## ordered Cd0.4Zn0.6O [I-4m2]
r2SCAN0 results
calculated direct gap E_g,dir: 2.532 eV
expt.: Cd0.4Zn0.6O (alloy, wurtzite, P63mc): optical gap 2.95 eV (direct, electrodeposited polycrystalline film, optical transmission)

## SnSi5 [Imm2]
GGA-PBEsol results
K_0: 82 GPa

## Zr2TiRh [P4/mmm]
r2SCAN meta-GGA results
atomic volume: 18.8 Å³/atom

## PtAl3 [R-3m]
HSE06 hybrid DFT results
E_form: -0.50 eV/atom

## MgSc2Pd3 [P4/mmm], +2.4% [110] uniaxial strain
r2SCAN meta-GGA results
avg. transverse strain ε_T: -0.752 %

## Al5P4As [I-4m2], at 2 GPa
DD-RSH-CAM results
calculated bandgap: 2.35 eV

## Al7P2As5 [R3m]
r2SCAN meta-GGA results
E_form: -0.66 eV/atom

## MgPb2S2Se [I4/mmm], at 4 GPa
HSE06 hybrid DFT results
calculated bandgap: 1.44 eV

## NdFe2Si2 [I4/mmm]
TM results
atomic volume: 15.0 Å³/atom

## PtZn2Cu [Cmmm]
GGA-PBEsol results
K_0: 170 GPa

## LiGaSeS [I212121], -0.75% biaxial strain in the (001) plane
GGA-PBEsol results
calculated bandgap: 2.56 eV

## CuHg2AlS4 [I-4]
PET-OMAD-S (machine-learned potential) results
lowest Γ-point phonon frequency excluding acoustic modes (imaginary reported as negative): 36.26 cm^-1